Simulation summary

crystal & space group & theory & average nearest-neighbor distance around Sr (CN = 12) [Å] \\
\hline
orthorhombic BaSrZrTiO6 & Pmmm & r2SCAN & 2.865 \\